Calculated properties

At the r²SCAN+rVV10 level, a freestanding ZrO2 membrane with (101) faces and 5 cation layers, derived from the tetragonal P42/nmc polymorph (indexed on a 3.6 × 3.6 × 5.2 Å cell, with 1 HF taken up on each face per 45 Å² cell) (remark: not checked against measurements) shows a surface stress along the cell's 7.19 Å edge (positive if tensile) of 2.16 N/m, a surface stress perpendicular to the cell's 7.19 Å edge (positive if tensile) of 3.11 N/m and a magnitude of the shear surface stress along the cell's 7.19 Å edge of 0.96 N/m.